{"formula": "zeta-V₂O₅", "xc": "r²SCAN+D4", "calculated density [g/cc]": 3.48, "energy relative to the most stable decomposition products [meV atom⁻¹]": 66, "experiment": "V2O5 (Pmmn): density = 3.35 g/cm³ (298 K)"}